crystal  space group  method  calculated energy gap [eV]
GdBiCu2O2S2  P4mm  HSE  1.74
NiIn2SnO6  R3  HSE  2.83
BPN3H9  P21/c  HSE  6.62
Ba4Eu4Zn3PtO15  P63mc  r²SCAN  0.12
Hf2VNi  P4/mmm  r²SCAN  0.00
In2Te2S  I41md  HSE  1.91
Ca3CuNi2(PO4)4  C2/c  HSE  4.03
Pt(NH3)4Cl2  I4/mmm  HSE  4.26
NaTlMn2I8  P-3  r2SCAN+U+rVV10  0.00
CdZn2(BO3)2  P1  HSE  4.08
ordered RbI0.75Cl0.25  Cmmm  HSE  4.81
LiLuCl4  P2/c  r2SCAN+rVV10  5.21